Relaxed structures from a DFT study of these cases:
- an O vacancy with added NH near the interface of monoclinic HfO2(001) on amorphous SiO2
- an O vacancy near the interface of monoclinic HfO2(001) on amorphous SiO2

They can include metastable forms and reference structures, such as a clean host or a free molecule. Learned potentials proposed many of the starting structures, and made any amorphous part.

A periodic cell (HHf50NO177Si39, charge +1, net moment 1 μB), relaxed in r2SCAN:
268
Lattice="11.4649 0 0 0.1224 11.5557 0 0 0 26.6217" pbc="T T T"
O 0.523 4.075 0.049
O 10.488 1.832 0.099
O 2.886 8.637 0.094
O 7.941 8.834 0.106
O 3.446 11.316 0.083
O 1.177 6.724 0.213
O 6.156 4.156 0.298
O 2.78 2.293 0.507
O 9.646 5.301 0.524
O 0.593 9.307 0.514
O 7.454 0.256 0.613
O 5.469 7.009 0.749
Hf 5.683 11.401 0.672
Hf 3.559 6.779 0.949
Hf 10 9.015 0.972
Hf 0.78 2.233 1.212
Hf 7.764 4.493 1.235
Hf 9.125 0.786 1.394
Hf 4.728 3.189 1.375
Hf 2.412 10.099 1.544
Hf 0.133 5.579 1.577
Hf 6.831 7.99 1.671
O 1.191 0.312 1.769
O 8.315 2.691 1.812
O 3.617 4.898 1.752
O 5.863 9.731 1.888
O 10.638 7.355 2.004
O 5.479 1.451 2.362
O 10.135 10.693 2.401
O 0.918 3.773 2.538
O 7.754 6.168 2.46
O 3.297 8.356 2.569
O 10.817 1.75 2.735
O 8.62 8.673 2.724
O 6.303 4.026 2.822
O 1.678 6.273 2.823
O 3.863 10.97 2.774
O 3.549 2.855 3.226
O 10.323 5.113 3.227
O 8.14 0.557 3.277
O 1.252 9.738 3.271
O 5.895 7.583 3.493
Hf 0.219 0.005 3.644
Hf 7.151 2.297 3.677
Hf 2.63 4.621 3.687
Hf 9.503 6.973 3.705
Hf 4.847 9.355 3.739
Hf 3.983 1.058 4.017
Hf 10.866 3.355 4.143
Hf 1.781 7.935 4.119
Hf 8.679 10.308 4.09
Hf 6.328 5.693 4.162
O 1.944 0.796 4.401
O 8.863 3.025 4.522
O 4.33 5.398 4.474
O 6.667 10.031 4.463
O 11.236 7.554 4.57
O 5.873 1.32 5.036
O 10.558 10.553 5.049
O 1.314 3.64 5.094
O 8.228 5.933 5.115
O 3.658 8.251 5.157
O 11.155 1.472 5.331
O 4.384 10.728 5.346
O 6.611 3.789 5.387
O 2.072 6.084 5.416
O 8.96 8.394 5.379
O 3.605 2.054 5.902
O 1.376 8.978 5.917
O 8.291 11.329 5.922
O 10.506 4.403 5.95
O 5.967 6.607 6.051
Hf 1.601 1.746 6.267
Hf 8.492 4.063 6.34
Hf 10.866 8.63 6.334
Hf 6.295 10.974 6.286
Hf 3.939 6.368 6.365
Hf 9.919 0.424 6.705
Hf 5.328 2.756 6.705
Hf 3.123 9.656 6.729
Hf 0.78 5.076 6.767
Hf 7.708 7.358 6.776
O 2.148 11.447 7.026
O 4.376 4.543 7.133
O 6.743 9.145 7.113
O 9.024 2.266 7.181
O 11.337 6.874 7.252
O 10.893 10.286 7.646
O 6.236 1.063 7.663
O 1.655 3.372 7.7
O 8.586 5.671 7.764
O 4.019 7.965 7.768
O 0.115 1.301 7.933
O 4.797 10.531 7.932
O 7.034 3.635 7.994
O 2.451 5.933 8.042
O 9.362 8.202 8.047
O 8.828 0.078 8.525
O 4.292 2.442 8.536
O 2.012 9.298 8.502
O 11.136 4.717 8.613
O 6.675 7.05 8.682
Hf 1.112 11.116 8.848
Hf 7.927 1.877 8.909
Hf 5.688 8.826 8.94
Hf 3.338 4.223 8.959
Hf 10.237 6.527 9.059
Hf 4.727 0.609 9.273
Hf 0.175 2.913 9.342
Hf 7.114 5.221 9.412
Hf 2.521 7.56 9.437
Hf 9.386 9.834 9.359
O 2.731 0.255 9.649
O 7.408 9.532 9.765
O 5.111 4.91 9.852
O 9.667 2.301 9.997
O 0.532 7.119 9.96
O 11.259 10.181 10.222
O 6.608 0.851 10.262
O 2.024 3.201 10.277
O 8.977 5.391 10.383
O 4.432 7.758 10.389
O 0.513 1.049 10.474
O 7.36 3.314 10.527
O 5.156 10.244 10.527
O 2.843 5.62 10.63
O 9.713 7.951 10.764
O 4.332 1.637 11.058
O 2.109 8.861 11.102
O 11.251 3.883 11.239
O 8.977 10.953 11.164
Hf 2.347 1.211 11.505
O 6.734 6.15 11.525
Hf 9.212 3.676 11.597
Hf 4.729 5.926 11.622
Hf 7.056 10.478 11.631
Hf 10.569 0.245 11.666
Hf 0.146 8.264 11.68
Hf 6.138 2.223 11.788
Hf 3.87 9.457 11.896
Hf 1.556 4.598 11.998
O 3.026 11.134 12.318
Hf 8.408 7.059 12.411
O 7.54 8.798 12.437
O 5.018 3.892 12.471
O 1.476 6.902 12.562
O 11.098 10.036 12.73
O 9.637 1.726 12.838
O 2.538 2.901 12.815
O 7.214 0.697 12.881
O 0.693 0.616 13.046
O 4.019 7.695 13.001
O 7.607 3.115 13.054
O 9.386 5.006 13.081
O 5.418 10.528 13.12
O 10.512 7.158 13.21
O 3.286 5.368 13.257
Si 3.984 3.16 13.527
O 4.799 1.659 13.572
O 0.492 4.818 13.633
Si 2.729 6.861 13.586
Si 8.227 1.743 13.671
Si 10.623 5.64 13.945
Si 0.519 10.838 13.926
Si 4.952 0.112 14.223
O 1.648 9.668 14.186
O 8.057 6.9 14.379
N 10.638 10.95 14.983
O 3.718 11.285 14.986
O 3.842 3.509 15.056
O 2.334 7.321 15.091
O 8.124 1.693 15.286
O 6.029 0.243 15.409
O 10.462 5.428 15.545
Si 1.648 8.721 15.533
O 1.319 0.324 15.835
Si 8.157 7.533 15.843
O 8.959 8.958 15.769
O 0.111 8.574 15.976
Si 10.355 9.664 16.093
Si 6.817 1.374 16.245
Si 2.842 11.13 16.308
O 6.681 7.778 16.419
H 0.698 0.661 16.491
O 5.928 2.725 16.466
Si 4.537 3.571 16.502
O 2.515 9.567 16.614
O 4.712 5.144 16.795
O 8.875 6.666 17.035
Si 10.215 5.772 17.109
O 3.448 2.942 17.515
O 10.402 10.341 17.544
O 3.384 0.29 17.575
O 7.173 0.751 17.69
O 11.487 6.6 17.674
O 4.492 7.706 17.664
Si 6.012 8.29 17.784
O 6.275 9.876 17.834
Si 4.125 6.143 17.936
O 2.537 5.982 18.073
O 10.063 4.547 18.201
Si 3.049 1.659 18.395
O 1.458 1.62 18.695
Si 7.01 11.04 18.689
Si 1.153 6.365 18.8
Si 10.075 10.554 19.111
O 6.591 7.685 19.184
O 4.889 5.668 19.279
O 8.463 10.619 19.3
O 10.707 0.355 19.541
O 1.353 7.711 19.649
O 3.96 1.696 19.703
Si 10.717 4.339 19.706
O 0.649 5.161 19.75
Si 0.382 1.433 19.916
O 5.948 11.35 19.864
O 10.739 9.345 19.958
O 11.047 2.81 20.066
Si 6.088 6.418 20.058
O 7.335 5.436 20.302
Si 0.734 8.899 20.525
O 1.808 10.125 20.47
Si 4.829 0.756 20.691
O 9.761 4.861 20.899
O 1.22 0.992 21.244
O 5.845 1.701 21.497
Si 8.296 5.009 21.533
O 5.448 6.816 21.5
Si 2.219 11.213 21.617
O 3.824 11.511 21.57
O 5.207 4.18 21.984
O 7.739 3.585 22.134
O 0.567 8.453 22.072
Si 6.241 2.99 22.366
Si 5.021 5.684 22.576
O 8.271 6.185 22.673
O 1.736 10.582 23.049
O 3.529 5.816 23.114
Si 0.757 9.309 23.43
O 6.058 2.459 23.894
O 5.994 5.805 23.864
Si 7.382 6.59 23.987
O 10.786 9.794 23.964
O 10.126 0.685 24.322
O 7.1 8.153 24.253
O 11.217 2.978 24.409
O 1.707 4.649 24.365
O 8.282 10.393 24.492
O 3.529 1.421 24.58
Si 3.212 5.158 24.568
O 1.345 8.373 24.604
O 10.714 5.502 24.751
Si 9.808 10.751 24.802
Si 4.808 2.418 24.896
O 4.143 3.879 24.944
Si 0.323 4.347 25.059
Si 11.083 1.603 25.198
O 8.146 6.017 25.303
Si 7.27 9.4 25.289
O 1.122 1.066 25.663
O 3.445 6.21 25.715
O 5.941 10.19 25.714
Si 9.687 6.213 25.77
Si 2.756 1.087 25.969
O 10.143 7.723 26.004
Si 1.385 8.205 26.202
O 5.219 1.819 26.367
O 9.973 10.761 26.422

A periodic cell (HHf50NO177Si39, charge +1, net moment 1 μB), relaxed in r2SCAN:
268
Lattice="11.4649 0 0 0.1224 11.5557 0 0 0 26.6217" pbc="T T T"
O 10.478 1.845 0.115
O 0.518 4.089 0.059
O 2.867 8.648 0.09
O 7.923 8.841 0.118
O 3.433 11.328 0.095
O 1.154 6.745 0.2
O 6.141 4.168 0.31
O 2.77 2.304 0.514
O 9.63 5.313 0.533
O 0.577 9.322 0.505
O 7.441 0.257 0.636
Hf 5.667 11.409 0.683
O 5.444 7.019 0.768
Hf 3.532 6.787 0.953
Hf 9.985 9.026 0.975
Hf 0.77 2.244 1.224
Hf 7.749 4.5 1.247
Hf 9.113 0.795 1.408
Hf 4.713 3.197 1.382
Hf 2.393 10.104 1.549
Hf 0.122 5.596 1.581
Hf 6.811 7.998 1.683
O 1.181 0.323 1.786
O 8.295 2.695 1.819
O 3.601 4.905 1.762
O 5.841 9.737 1.9
O 10.623 7.367 2.011
O 5.463 1.459 2.372
O 10.121 10.699 2.412
O 0.902 3.785 2.548
O 7.739 6.175 2.474
O 3.279 8.366 2.577
O 10.806 1.758 2.749
O 8.603 8.68 2.734
O 6.284 4.034 2.832
O 1.669 6.286 2.825
O 3.843 10.975 2.79
O 3.526 2.856 3.235
O 10.319 5.128 3.24
O 8.134 0.568 3.302
O 1.231 9.741 3.276
O 5.878 7.588 3.51
Hf 0.202 0.009 3.656
Hf 7.131 2.303 3.689
Hf 2.612 4.626 3.696
Hf 9.486 6.979 3.713
Hf 4.825 9.358 3.754
Hf 3.965 1.062 4.031
Hf 1.765 7.944 4.132
Hf 8.659 10.309 4.102
Hf 10.85 3.363 4.154
Hf 6.309 5.697 4.177
O 1.929 0.782 4.43
O 8.844 3.055 4.511
O 4.312 5.398 4.491
O 6.646 10.038 4.469
O 11.221 7.566 4.577
O 5.857 1.316 5.05
O 1.3 3.643 5.108
O 8.212 5.933 5.13
O 10.54 10.555 5.065
O 3.64 8.25 5.179
O 11.138 1.474 5.343
O 6.586 3.783 5.398
O 2.054 6.088 5.426
O 8.94 8.39 5.389
O 4.363 10.726 5.369
O 3.587 2.059 5.913
O 1.358 8.996 5.931
O 10.49 4.388 5.977
O 8.273 11.294 5.951
O 5.951 6.594 6.073
Hf 1.584 1.744 6.285
Hf 8.469 4.064 6.348
Hf 10.845 8.631 6.344
Hf 6.274 10.959 6.302
Hf 3.922 6.367 6.38
Hf 9.898 0.424 6.713
Hf 5.312 2.744 6.72
Hf 0.764 5.079 6.782
Hf 7.697 7.349 6.796
Hf 3.101 9.66 6.759
O 8.952 2.235 7.128
O 6.703 9.121 7.118
O 2.155 11.464 7.09
O 4.358 4.531 7.153
O 11.311 6.872 7.247
O 6.207 1.049 7.678
O 1.644 3.372 7.722
O 10.885 10.284 7.676
O 8.575 5.66 7.79
O 4.004 7.964 7.798
O 0.096 1.302 7.938
O 7.008 3.633 8.005
O 4.781 10.521 7.962
O 2.447 5.94 8.053
O 9.345 8.207 8.051
O 1.992 9.294 8.53
O 8.842 0.095 8.552
O 4.255 2.407 8.562
O 11.158 4.737 8.641
O 6.659 7.035 8.712
Hf 7.903 1.878 8.903
Hf 1.06 11.108 8.885
Hf 3.324 4.214 8.957
Hf 5.671 8.807 8.958
Hf 10.232 6.535 9.079
Hf 4.724 0.583 9.301
Hf 0.127 2.905 9.348
Hf 7.108 5.205 9.442
Hf 9.39 9.838 9.375
Hf 2.499 7.562 9.461
O 7.395 9.553 9.734
O 2.714 0.165 9.756
O 9.622 2.494 9.84
O 5.094 4.882 9.865
O 0.542 7.142 9.934
O 6.597 0.821 10.272
O 2.03 3.123 10.305
O 11.265 10.115 10.264
O 8.961 5.408 10.43
O 0.407 0.999 10.5
O 4.416 7.741 10.454
O 7.327 3.286 10.551
O 2.824 5.566 10.631
O 5.125 10.212 10.558
O 9.699 7.933 10.748
O 4.325 1.577 11.106
O 2.139 8.936 11.155
O 8.987 10.936 11.177
O 11.272 3.862 11.264
Hf 2.289 1.318 11.397
O 6.706 6.091 11.538
Hf 9.223 3.63 11.602
Hf 4.713 5.873 11.639
Hf 7.081 10.442 11.619
Hf 0.113 8.264 11.724
Hf 6.164 2.176 11.821
Hf 3.882 9.406 11.948
Hf 10.741 11.531 11.907
Hf 1.559 4.588 12.048
Hf 8.411 6.996 12.379
O 7.529 8.73 12.372
O 5.017 3.809 12.508
O 1.488 6.879 12.528
O 3.086 11.255 12.643
O 9.679 1.728 12.768
O 2.556 2.873 12.849
O 11.106 9.852 12.803
O 7.259 0.661 12.91
O 0.82 0.678 12.978
O 4.022 7.692 13.044
O 7.627 3.063 13.059
O 9.382 4.935 13.105
O 5.508 10.489 13.09
O 10.492 7.086 13.178
O 3.289 5.377 13.267
Si 4.012 3.045 13.564
Si 2.707 6.858 13.596
O 4.792 1.542 13.675
Si 8.305 1.707 13.67
O 0.502 4.807 13.673
Si 1.894 11.217 13.785
Si 10.606 5.603 13.952
O 1.899 9.59 14.014
Si 5.15 0 14.285
O 8.036 6.872 14.351
N 10.211 11.224 14.778
H 10.79 0.356 15.074
O 3.883 3.512 15.058
O 2.215 7.312 15.08
O 4.161 10.803 15.188
O 1.806 0.287 15.294
O 8.256 1.771 15.301
O 6.262 0.265 15.4
Si 1.572 8.769 15.414
O 10.439 5.437 15.55
O 11.453 8.809 15.627
O 8.833 9.06 15.58
Si 8.134 7.598 15.772
Si 10.201 9.836 15.858
Si 6.944 1.443 16.257
Si 2.987 11.029 16.265
O 6.009 2.769 16.429
O 6.668 7.795 16.398
Si 4.606 3.602 16.489
O 2.327 9.582 16.604
O 4.753 5.182 16.769
O 8.939 6.846 16.987
Si 10.228 5.885 17.088
O 10.296 10.401 17.365
O 3.337 0.305 17.53
O 3.536 2.96 17.504
O 0.078 6.699 17.596
O 4.495 7.75 17.648
O 7.221 0.818 17.72
Si 6.021 8.331 17.764
O 6.3 9.919 17.807
Si 4.146 6.177 17.907
O 2.56 5.994 18.04
O 10.029 4.686 18.196
Si 3.061 1.687 18.355
O 1.486 1.729 18.665
Si 7.042 11.072 18.68
Si 1.178 6.41 18.753
Si 10.099 10.588 18.961
O 6.589 7.728 19.172
O 4.905 5.702 19.253
O 8.498 10.633 19.261
O 10.742 0.385 19.391
O 1.403 7.729 19.638
O 3.985 1.679 19.655
Si 10.702 4.396 19.677
O 0.637 5.213 19.694
Si 0.376 1.481 19.83
O 10.803 9.376 19.776
O 5.979 11.358 19.864
O 11.014 2.849 19.984
Si 6.092 6.458 20.047
O 7.342 5.481 20.298
O 1.836 10.156 20.43
Si 0.751 8.942 20.457
Si 4.839 0.767 20.672
O 9.765 4.886 20.901
O 1.187 1.019 21.176
O 5.843 1.725 21.479
Si 8.296 5.038 21.53
O 5.436 6.838 21.488
Si 2.204 11.258 21.576
O 3.814 11.553 21.555
O 5.194 4.2 21.971
O 0.515 8.531 22.012
O 7.727 3.616 22.126
Si 6.23 3.012 22.355
Si 5.012 5.703 22.564
O 8.272 6.209 22.675
O 1.707 10.628 23.009
O 3.523 5.832 23.114
Si 0.733 9.352 23.393
O 6.041 2.474 23.882
O 5.988 5.82 23.851
Si 7.375 6.604 23.986
O 10.766 9.823 23.955
O 10.103 0.707 24.338
O 7.088 8.165 24.262
O 11.211 2.991 24.422
O 1.699 4.664 24.368
O 8.264 10.407 24.505
O 3.517 1.431 24.588
Si 3.206 5.17 24.567
O 1.326 8.416 24.577
O 10.704 5.513 24.76
Si 9.79 10.769 24.808
Si 4.799 2.428 24.895
O 4.135 3.89 24.944
Si 0.317 4.361 25.068
Si 11.071 1.617 25.211
O 8.134 6.024 25.303
Si 7.255 9.409 25.299
O 1.109 1.076 25.676
O 3.435 6.218 25.719
O 5.925 10.199 25.726
Si 9.672 6.222 25.776
Si 2.744 1.097 25.977
O 10.124 7.734 26.006
Si 1.368 8.227 26.179
O 5.212 1.83 26.369
O 9.957 10.773 26.429

A periodic cell (HHf50NO177Si39, charge +1, net moment 1 μB), relaxed in r2SCAN:
268
Lattice="11.4649 0 0 0.1224 11.5557 0 0 0 26.6217" pbc="T T T"
O 10.485 1.847 0.106
O 0.523 4.09 0.053
O 2.879 8.652 0.091
O 7.934 8.848 0.112
O 3.44 11.33 0.087
O 1.169 6.742 0.21
O 6.146 4.171 0.3
O 2.774 2.306 0.509
O 9.641 5.314 0.532
O 0.586 9.322 0.511
O 7.448 0.266 0.622
Hf 5.675 11.415 0.677
O 5.461 7.022 0.755
Hf 3.55 6.793 0.949
Hf 9.993 9.03 0.976
Hf 0.775 2.248 1.219
Hf 7.754 4.507 1.237
Hf 9.119 0.801 1.401
Hf 4.719 3.204 1.378
Hf 2.402 10.111 1.546
Hf 0.129 5.596 1.582
Hf 6.823 8.004 1.677
O 1.186 0.327 1.777
O 8.305 2.704 1.812
O 3.607 4.912 1.755
O 5.851 9.742 1.89
O 10.633 7.371 2.01
O 5.47 1.464 2.364
O 10.128 10.705 2.407
O 0.91 3.788 2.544
O 7.747 6.181 2.466
O 3.287 8.37 2.569
O 10.812 1.763 2.744
O 8.613 8.685 2.729
O 6.292 4.04 2.823
O 1.672 6.288 2.828
O 3.853 10.982 2.777
O 3.537 2.867 3.228
O 10.322 5.13 3.235
O 8.138 0.574 3.287
O 1.241 9.749 3.273
O 5.886 7.596 3.498
Hf 0.212 0.017 3.652
Hf 7.142 2.311 3.68
Hf 2.62 4.634 3.693
Hf 9.495 6.986 3.71
Hf 4.835 9.367 3.742
Hf 3.973 1.07 4.021
Hf 1.771 7.949 4.125
Hf 8.67 10.32 4.097
Hf 10.858 3.37 4.151
Hf 6.318 5.705 4.167
O 1.936 0.801 4.413
O 8.854 3.051 4.514
O 4.32 5.41 4.479
O 6.657 10.046 4.46
O 11.227 7.566 4.58
O 5.864 1.331 5.035
O 1.307 3.652 5.102
O 8.22 5.945 5.121
O 10.551 10.564 5.061
O 3.646 8.264 5.16
O 11.147 1.485 5.342
O 4.372 10.739 5.349
O 6.599 3.8 5.387
O 2.061 6.096 5.423
O 8.951 8.405 5.385
O 3.594 2.065 5.904
O 1.363 8.996 5.923
O 8.283 11.326 5.931
O 10.498 4.41 5.964
O 5.958 6.614 6.057
Hf 1.592 1.756 6.277
Hf 8.481 4.076 6.342
Hf 10.855 8.641 6.344
Hf 6.283 10.981 6.288
Hf 3.929 6.379 6.372
Hf 9.909 0.433 6.712
Hf 5.317 2.767 6.706
Hf 3.109 9.669 6.737
Hf 0.773 5.086 6.779
Hf 7.701 7.365 6.784
O 4.362 4.552 7.138
O 6.724 9.148 7.11
O 2.14 11.463 7.052
O 8.989 2.261 7.15
O 11.33 6.886 7.261
O 6.218 1.071 7.657
O 1.648 3.379 7.71
O 10.887 10.293 7.674
O 8.579 5.677 7.776
O 4.005 7.98 7.77
O 4.785 10.541 7.932
O 0.105 1.308 7.95
O 7.02 3.647 7.993
O 2.443 5.945 8.051
O 9.352 8.213 8.052
O 8.825 0.093 8.528
O 4.275 2.447 8.537
O 1.998 9.309 8.513
O 11.148 4.733 8.633
O 6.66 7.055 8.685
Hf 7.917 1.891 8.9
Hf 5.668 8.829 8.936
Hf 1.096 11.125 8.872
Hf 3.323 4.229 8.964
Hf 10.24 6.542 9.073
Hf 4.717 0.616 9.269
Hf 0.164 2.916 9.357
Hf 7.101 5.229 9.416
Hf 9.381 9.848 9.366
Hf 2.494 7.573 9.455
O 2.72 0.252 9.673
O 7.401 9.537 9.75
O 9.645 2.416 9.916
O 5.097 4.913 9.855
O 0.523 7.135 9.978
O 6.594 0.858 10.249
O 2.023 3.191 10.295
O 11.262 10.143 10.267
O 8.965 5.41 10.405
O 4.417 7.758 10.392
O 0.474 1.022 10.519
O 7.339 3.321 10.528
O 5.143 10.248 10.516
O 2.826 5.621 10.635
O 9.701 7.954 10.766
O 4.326 1.643 11.062
O 2.101 8.889 11.121
O 8.964 10.998 11.14
O 11.255 3.884 11.259
Hf 2.339 1.23 11.504
O 6.719 6.155 11.518
Hf 9.218 3.687 11.575
Hf 4.716 5.939 11.618
Hf 7.058 10.477 11.606
Hf 0.121 8.3 11.729
Hf 10.603 0.1 11.778
Hf 6.13 2.227 11.776
Hf 3.855 9.488 11.899
Hf 1.561 4.604 12.017
Hf 8.406 7.052 12.388
O 7.565 8.803 12.421
O 3.042 11.176 12.382
O 5.015 3.874 12.483
O 1.466 6.93 12.581
O 2.542 2.908 12.836
O 10.979 9.974 12.795
O 7.201 0.709 12.869
O 9.65 1.666 12.863
O 7.613 3.122 13.047
O 4.02 7.733 13.002
O 0.729 0.69 13.086
O 9.389 4.98 13.085
O 5.465 10.519 13.088
O 3.293 5.402 13.249
O 10.489 7.139 13.219
Si 3.997 3.125 13.538
O 4.772 1.613 13.603
Si 8.223 1.75 13.639
Si 2.735 6.891 13.58
O 0.502 4.827 13.653
Si 10.615 5.627 13.948
Si 5.019 0.065 14.229
O 1.633 9.722 14.198
Si 0.924 11.213 14.307
O 8.017 6.867 14.358
H 10.004 0.194 14.999
N 10.754 10.946 14.968
O 3.885 3.538 15.052
O 2.349 7.353 15.089
O 3.915 11.037 15.073
O 8.216 1.653 15.269
O 6.126 0.26 15.38
O 10.436 5.409 15.547
Si 1.645 8.74 15.519
O 1.48 0.332 15.638
O 8.923 8.994 15.609
Si 8.142 7.551 15.79
O 11.548 8.559 15.889
Si 10.326 9.598 16.041
Si 6.877 1.392 16.234
Si 2.883 11.109 16.295
O 6.007 2.759 16.414
O 6.69 7.804 16.414
Si 4.605 3.602 16.484
O 2.425 9.582 16.665
O 4.77 5.177 16.783
O 8.934 6.779 17.003
Si 10.224 5.809 17.099
O 3.539 2.97 17.508
O 10.3 10.29 17.472
O 3.362 0.326 17.554
O 11.53 6.602 17.64
O 7.206 0.776 17.688
O 4.51 7.729 17.668
Si 6.03 8.313 17.785
O 6.309 9.899 17.832
Si 4.156 6.158 17.928
O 2.569 5.981 18.069
O 10.024 4.609 18.208
Si 3.069 1.703 18.375
O 1.494 1.744 18.699
Si 7.032 11.066 18.693
Si 1.176 6.352 18.786
Si 10.089 10.561 19.06
O 6.61 7.704 19.184
O 4.917 5.682 19.272
O 8.486 10.654 19.309
O 10.763 0.355 19.407
O 3.988 1.711 19.681
Si 10.702 4.349 19.697
O 0.654 5.14 19.716
O 1.359 7.688 19.656
Si 0.387 1.461 19.857
O 10.769 9.355 19.895
O 5.965 11.37 19.862
O 10.992 2.804 20.03
Si 6.107 6.438 20.06
O 7.355 5.459 20.308
Si 0.747 8.9 20.504
O 1.831 10.114 20.452
Si 4.834 0.775 20.683
O 9.776 4.877 20.913
O 1.193 0.985 21.197
O 5.848 1.714 21.501
Si 8.308 5.024 21.544
O 5.454 6.832 21.498
Si 2.211 11.225 21.588
O 3.816 11.535 21.551
O 5.211 4.196 21.979
O 7.742 3.6 22.137
O 0.544 8.478 22.056
Si 6.242 3.005 22.368
Si 5.023 5.698 22.573
O 8.278 6.198 22.686
O 1.725 10.601 23.024
O 3.53 5.829 23.11
Si 0.747 9.331 23.416
O 6.054 2.477 23.896
O 5.993 5.818 23.863
Si 7.381 6.603 23.995
O 10.779 9.817 23.959
O 10.116 0.704 24.329
O 7.098 8.166 24.259
O 11.217 2.992 24.415
O 1.701 4.672 24.364
O 8.276 10.408 24.497
O 3.524 1.435 24.583
Si 3.209 5.175 24.566
O 1.336 8.398 24.595
O 10.706 5.514 24.757
Si 9.802 10.768 24.805
Si 4.803 2.433 24.898
O 4.136 3.893 24.941
Si 0.32 4.363 25.064
Si 11.079 1.618 25.204
O 8.139 6.028 25.314
Si 7.265 9.414 25.295
O 1.116 1.076 25.667
O 3.442 6.226 25.713
O 5.935 10.204 25.717
Si 9.682 6.225 25.778
Si 2.75 1.1 25.972
O 10.136 7.736 26.007
Si 1.378 8.223 26.195
O 5.213 1.834 26.369
O 9.968 10.775 26.425
